DFT results

Within HSE06, a (010) slab of Co$_3$IrRu (Imm2, No. 44) (d$_{slab}$ = 3.5 Å) (remark: doubtful: it includes the strain energy of another functional's geometry) is found to have a surface energy per unit area of 2.06 J m⁻².
Within SOGGA, a (100) slab of ZnCuPt$_2$ (I4/mmm, No. 139) (d$_{slab}$ = 5.9 Å) (remark: doubtful: it includes the strain energy of another functional's geometry) is found to have a surface energy per unit area of 2.17 J m⁻².
The (11-20) surface of Ge2Te3 (R-3m) (6.1 Å film) was studied in WC (remark: doubtful: it includes the strain energy of another functional's geometry), where its surface energy per unit area equals 0.44 J m⁻².
A (0001) slab of CdSb$_2$ (P-3m1, No. 164) (d$_{slab}$ = 21.9 Å) was studied in PBEsol, where its surface energy per unit area equals 0.88 J m⁻².
Within r²SCAN, a (100) slab of WZn$_2$MgN$_4$ (I-42m, No. 121) (d$_{slab}$ = 4.7 Å) is found to have a surface energy per unit area of 2.26 J m⁻².
A (11-20) slab of MnNaCs$_2$H$_6$ (P-3m1, No. 164) (d$_{slab}$ = 9.3 Å) was studied in HSE06, where its surface energy per unit area equals 0.23 J m⁻².
Within PET-MAD-S 1.6 (machine-learned potential), the (010) surface of Mg2BN2Br (C2/c) (9.9 Å film) is found to have a surface energy per unit area of 0.86 J m⁻².
A (100) slab of Ga$_2$Sc$_4$O (I4/mmm, No. 139) (d$_{slab}$ = 4.2 Å) was studied in r²SCAN, where its surface energy per unit area equals 1.33 J m⁻².
A (110) slab of MoNb$_5$ (P4/mmm, No. 123) (d$_{slab}$ = 6.9 Å) was studied in r2SCAN+SOC, where its surface energy per unit area equals 2.40 J m⁻².
Within PBEsol, a (10-11) slab of Ni$_2$CoFe$_2$ (R-3m, No. 166) (d$_{slab}$ = 4.3 Å) is found to have a surface energy per unit area of 2.74 J m⁻².
A (101) slab of PbBaCl$_4$ (P4/mmm, No. 123) (d$_{slab}$ = 12.2 Å) was studied in PBEsol, where its surface energy per unit area equals 0.18 J m⁻².
A (110) slab of NpTe (Fm-3m, No. 225) (d$_{slab}$ = 6.5 Å) was studied in PBEsol, where its surface energy per unit area equals 1.07 J m⁻².
A (100) slab of Ir$_8$Mo (I4/mmm, No. 139) (d$_{slab}$ = 12.2 Å) was studied in r²SCAN, where its surface energy per unit area equals 3.22 J m⁻².
Within MS0, the (010) surface of Cs2TlSb (P21/m) (4.7 Å film) (remark: doubtful: it includes the strain energy of another functional's geometry) is found to have a surface energy per unit area of 0.17 J m⁻².
Within vdW-DF2, the (110) surface of La2ZnIn (P4/mmm) (8.0 Å film) (remark: doubtful: it includes the strain energy of another functional's geometry) is found to have a surface energy per unit area of 0.65 J m⁻².
Within r²SCAN, the (010) surface of Mg8Ag2In (Imm2) (14.2 Å film) is found to have a surface energy per unit area of 0.80 J m⁻².
Within HSE12s, a (11-20) slab of AlCr$_2$C (R-3m, No. 166) (d$_{slab}$ = 4.2 Å) (remark: doubtful: it includes the strain energy of another functional's geometry) is found to have a surface energy per unit area of 1.44 J m⁻².
Within PET-OMat-S (machine-learned potential), a (010) slab of Zn$_2$SrK$_2$S$_4$ (C2/m, No. 12) (d$_{slab}$ = 8.0 Å) is found to have a surface energy per unit area of 0.49 J m⁻².
Within LDA, a (100) slab of USiSe (I4/mmm, No. 139) (d$_{slab}$ = 3.9 Å) (remark: doubtful: it includes the strain energy of another functional's geometry) is found to have a surface energy per unit area of 1.41 J m⁻².
A (100) slab of Zn$_2$BeMgO$_4$ (I-42m, No. 121) (d$_{slab}$ = 6.6 Å) was studied in BEEF-vdW (remark: doubtful: it includes the strain energy of another functional's geometry), where its surface energy per unit area equals 2.66 J m⁻².
The (100) surface of Y3Pd (Pnma) (7.0 Å film) was studied in mBEEF (remark: doubtful: it includes the strain energy of another functional's geometry), where its surface energy per unit area equals 1.16 J m⁻².
The (0001) surface of CoNi3Cu2 (P-3m1) (12.2 Å film) was studied in EAM (force field), where its surface energy per unit area equals 1.87 J m⁻².
A (10-10) slab of Sn$_3$NiPd$_2$La$_3$ (P-62m, No. 189) (d$_{slab}$ = 13.1 Å) was studied in SevenNet-0 (machine-learned potential), where its surface energy per unit area equals 0.85 J m⁻².
Within PBEsol, a (11-20) slab of BiAgSr (P6$_3$mc, No. 186) (d$_{slab}$ = 4.9 Å) is found to have a surface energy per unit area of 0.72 J m⁻².